The band of the bend of H bonded to two Si (one mode per cell) at the reacting site after the step SiH2Cl* → SiH* + HCl(g) (at two bonded surface atoms (Ge-SiH2Cl and Ge-H)) on otherwise H-covered Si(110) (1.3 nm² cell) was studied in rev-vdW-DF2 (remark: the product may have lower forms), where its harmonic wavenumber equals 647 cm-1.

Within rev-vdW-DF2, the band of the Si-O stretch of O bonded to Hf and Si (mixed with the Hf-O stretch of O bonded to Hf and Si; motion of the slab's own bonds; one mode per cell) at the reacting site after the step O-H* + HfCp(NMe2)3 → O-Hf(C5H5)(NMe2)2* + HNMe2 on α-cristobalite SiO2(101) with 4.9 single silanols per nm² (1.6 nm² cell) (remark: such values missed their lab check in r2SCAN+rVV10; the product may have lower forms) is found to have a harmonic wavenumber of 1023 cm-1.